amorphous In-Ga oxide (In:Ga = 1:2), O atom (bonded to 1 In and 2 Ga at 1.85 to 2.28 Å), defect-free, quenched sample 1 | DFT (r2SCAN) (remark: such values missed their lab check; a learned potential made the glass) | quadrupole coupling C_Q of ¹⁷O 4.37 MHz | field-gradient asymmetry η 0.67
gaseous OsCl, name: osmium monochloride | binary-encounter-Bethe (BEB) theory on Hartree-Fock orbitals with an ωB97M-V threshold (remark: not checked against measurements; its ionization threshold is unsure; Hartree-Fock's electronic state may differ from DFT's) | peak total electron-impact ionization cross section 9.01 Å² | electron energy at the peak of the ionization cross section 68 eV
gas-phase dissociative ionization e⁻ + GaCl(OMe) → GaCl⁺ + OCH3 + 2 e⁻ | ωB97M-V//ωB97X-D3(BJ) (remark: not checked against measurements) | thermochemical threshold energy at 0 K 11.26 eV
MoS2 monolayer after replacement of 8.6 S/nm² with 2 O per S, removal of one surface atom as MoO3(g), 1.40 nm² cell | rev-vdW-DF2//r2SCAN+rVV10 (remark: not checked against measurements; a rebuilt layer, which a real surface needn't reach; an upper bound) | removal energy (at the easiest site found, with any ligands taken from the surface) 4.54 eV
the reaction CH3* + O* → CH2* + OH* on Ru(0001) | rev-vdW-DF2 (remark: this method missed its lab check) | activation barrier from the separately adsorbed reactants 1.50 eV
Hf2Si2O5N2 in the amorphous state, reaction Si-O + HF → Si-F + H-O of one molecule with one Si-O bond, at one 1.59 Å bond picked as typical, with the attacked Si bonded to 2 O and 2 N, and the leaving O to 1 Si and 1 Hf at an angle of 171° to the bond | rev-vdW-DF2 on r2SCAN+rVV10 geometries (remark: not checked against measurements; a learned potential made the glass; other bonds change too; the search is unsure in glasses with a metal) | energy of the molecule beside the bond before it reacts (relative to the free gas and the empty glass) -0.79 eV
amorphous Ga-Zn-O with Ga:Zn = 5:1, Ga atom (bonded to 5 O at 1.88 to 1.99 Å), defect-free, quenched sample 1 | r2SCAN with semicore states (remark: such values missed their lab check; a learned potential made the glass) | quadrupole coupling C_Q of ⁷¹Ga 13.7 MHz
acid dissociation [ZrF(OH)3(H2O)2] ⇌ [ZrF(OH)4(H2O)]⁻ + H⁺ in water | ωB97M-V/SMD//B3LYP-D4 with 12 explicit outer waters (remark: this method missed its lab check; the method's mean absolute error on like measurements is 1.6 log units) | pKa at 25 °C 4.5 | standard Gibbs energy of reaction at 25 °C 25.7 kJ/mol
conversion of adsorbed OCHC(O)O and adsorbed oxygen into adsorbed OC(O)CO and adsorbed OH on Cu(111) | harmonic transition-state theory on optB88-vdW//rev-vdW-DF2 (remark: the same calculation in rev-vdW-DF2 missed its lab check on barriers) | log10 of the forward rate constant in s⁻¹ (200 °C, per site at unit coverages) 6.4 | log10 of the forward rate constant in s⁻¹ (300 °C, per site at unit coverages) 7.6 | log10 of the forward rate constant in s⁻¹ (400 °C, per site at unit coverages) 8.3 | log10 of the backward rate constant in s⁻¹ (300 °C, per site at unit coverages) 8.4
V_O near the Si2N2O/Si(001) interface, 2.3 Å into the amorphous Si2N2O from interface 2, at a site bonded to 2 Si | hybrid DFT (HSE06) (remark: one site in one model) | net spin moment (charge state 0) 0.00 μB | shortest distance across the vacancy, Si-Si (charge state 0) 2.38 Å
an α-In2Se3-type monolayer of Ga2S3, at +2% biaxial strain, in a form that is polar, but stacked as AbBaC, on the polar form's lattice | DFT-PBEsol (remark: not checked against measurements) | energy relative to the polar form 4.68 meV per 5-atom cell
6-atom Pt cluster on the bare GaN(10-10) surface, unreacted with the surface | rev-vdW-DF2 (remark: the same calculation in r2SCAN+rVV10 missed its lab check; a larger cell may hold a lower, longer shape) | energy of the heaped or upright form less the flat-lying form -0.08 eV
gas-phase dissociative electron attachment e⁻ + Nb(NMe2)5 → Nb(NMe2)4⁻ + NMe2 | B2GP-PLYP-D3(BJ)//ωB97X-D3(BJ) (remark: not checked against measurements; a ground state's spin is unsure) | thermochemical threshold energy at 0 K 2.71 eV
CoSi2(111) (bare, Si-Co-Si termination), C atom (in C4CoO4; bonded to O and Co; C-O 1.14 Å, C-Co 1.79 Å; one of 2 alike) of reacted Co2(CO)8 (split into 2 × C4CoO4 (on Co and Si)), coverage 0.91 per nm² | PBEsol ΔSCF on r2SCAN+rVV10 geometries (remark: not checked against measurements; other products may be lower) | core-level C 1s binding-energy shift (relative to C bonded to O and Co in gaseous Co2(CO)8, after adding the adsorbate-free surface's work function) -1.98 eV
CuAl2 in I4/mcm, free-standing 1.72 nm diameter [001] nanowire, 78 atoms per repeat, as Al52Cu26, 300 K, current along the wire | DFT (r2SCAN) (remark: not checked against measurements; the k-mesh may miscount a channel) | ballistic conductance 13.6 G₀ | ballistic conductance per cross-sectional area 0.452 ×10¹⁵ S/m² | ratio to the bulk's ballistic conductance per area 0.405 | ratio to the bulk's conductivity (at the same constant relaxation time) 0.178
the reaction AlH2Cl* → AlH2* + Cl* on Mo(110) | RPBE//rev-vdW-DF2 (remark: no saddle, as the path falls straight to the products) | energy of the proposed path's top above the adsorbed reactant 0.31 eV | energy of the proposed path's top relative to the gas-phase reactant -2.26 eV